Computed values

According to r2SCAN molecular dynamics, one impact of a neutral 5 eV O atom on reconstructed bare β-Si₃N₄(0001) (normal incidence, aimed 0.1 Å from the highest Si atom, along a line passing 0.10 Å from Si 0.6 Å below the top and 1.66 Å from N at the top, slab at 0 K, depths measured down from the host's highest atom, negative above it) (remark: the total energy wasn't well conserved; one trajectory, not a mean) has a kinetic energy of the substrate at t = 1.1 fs of 0.00 eV, a kinetic energy of the substrate at t = 9.1 fs of 0.00 eV, a kinetic energy of the substrate at t = 16.9 fs of 0.05 eV, a kinetic energy of the substrate at t = 24.5 fs of 0.25 eV, a kinetic energy of the substrate at t = 28.3 fs of 1.19 eV and a kinetic energy of the substrate at t = 40.3 fs of 2.09 eV.
At the r2SCAN molecular dynamics level, one impact of a neutral 25 eV Xe atom on a-SiO₂ with surface Si–CH₃ groups (4.1 nm⁻²) (0° incidence, line of flight 0.98 Å from a H atom sitting 1.2 Å above the top and 1.54 Å from another H atom sitting 1.4 Å above the top, T_slab = 0 K, depths below the topmost host atom (negative above)) (remark: the total energy wasn't well conserved; one trajectory, not a mean; a learned potential made the glass) shows a kinetic energy of the substrate at t = 1.3 fs of 0.00 eV, a kinetic energy of the substrate at t = 11.8 fs of 0.01 eV, a kinetic energy of the substrate at t = 22.3 fs of 0.11 eV, a kinetic energy of the substrate at t = 34.3 fs of 0.94 eV, a kinetic energy of the substrate at t = 46.3 fs of 2.88 eV and a kinetic energy of the substrate at t = 61.3 fs of 5.00 eV.
At the r2SCAN molecular dynamics level, one impact of a neutral 25 eV H atom on bare a-Al₂O₃ (normal incidence, aimed 0.1 Å from the highest Al atom, along a line passing 0.10 Å from Al 0.5 Å below the top and 1.69 Å from O at the top, slab at 0 K, depths measured down from the host's highest atom, negative above it) (remark: one trajectory, not a mean; a learned potential made the glass) shows a kinetic energy of the substrate at t = 5.7 fs of 2.99 eV, a kinetic energy of the substrate at t = 6.7 fs of 2.99 eV, a kinetic energy of the substrate at t = 7.6 fs of 2.92 eV, a kinetic energy of the substrate at t = 8.6 fs of 2.85 eV and a kinetic energy of the substrate at t = 48.8 fs of 1.12 eV.
At the r2SCAN molecular dynamics level, one impact of a neutral 50 eV Kr atom on bare (100) face of Si with tilted dimers in p(2×2) periodicity (at normal incidence, aiming point 0.1 Å from the highest Si atom, line of incidence 0.10 Å from surface Si and 1.82 Å from Si at a depth of 1.4 Å, substrate at 0 K, depths relative to the highest substrate atom, positive into the substrate) (remark: one trajectory, not a mean) shows a kinetic energy of the substrate at t = 1.2 fs of 0.00 eV, a kinetic energy of the substrate at t = 7.3 fs of 0.00 eV, a kinetic energy of the substrate at t = 13.4 fs of 0.02 eV, a kinetic energy of the substrate at t = 19.5 fs of 0.32 eV, a kinetic energy of the substrate at t = 26.2 fs of 7.45 eV and a kinetic energy of the substrate at t = 27.6 fs of 12.29 eV.
According to r2SCAN molecular dynamics, one impact of a neutral 25 eV Ar atom on W(110) surface, bare before 14.2 F per nm² were added (incident along the normal, aimed at a point 0.1 Å from the middle of the widest gap between the top atoms, on a line that passes 1.92 Å from F 1.6 Å above the top and 1.74 Å from F 1.2 Å above the top, slab at 0 K, depths below the host's highest atom, negative above it) (remark: one trajectory, not a mean) has a kinetic energy of the substrate at t = 40.9 fs of 8.81 eV, a kinetic energy of the substrate at t = 51.5 fs of 9.00 eV, a kinetic energy of the substrate at t = 61.9 fs of 8.12 eV, a kinetic energy of the substrate at t = 71.9 fs of 6.76 eV, a kinetic energy of the substrate at t = 81.7 fs of 7.03 eV and a kinetic energy of the substrate at t = 91.6 fs of 6.73 eV.
At the r2SCAN molecular dynamics level, one impact of a neutral 25 eV Ar atom on hydroxylated monoclinic HfO2(-111), with 2.3 terminal OH and 2.3 bridging OH per nm², after adding 6.1 HF per nm² (θ_i = 0°, aimed at a spot 0.1 Å from the highest-lying Hf atom, trajectory line 1.56 Å from H lying 0.9 Å above the top and 1.62 Å from H lying 0.8 Å above the top, T = 0 K, depth counted down from the host's highest atom, negative above it) (remark: the total energy wasn't well conserved; one trajectory, not a mean) shows a kinetic energy of the substrate at t = 1.2 fs of 0.00 eV, a kinetic energy of the substrate at t = 7.1 fs of 0.00 eV, a kinetic energy of the substrate at t = 13 fs of 0.03 eV, a kinetic energy of the substrate at t = 19 fs of 0.77 eV, a kinetic energy of the substrate at t = 22.9 fs of 3.96 eV and a kinetic energy of the substrate at t = 28.7 fs of 6.87 eV.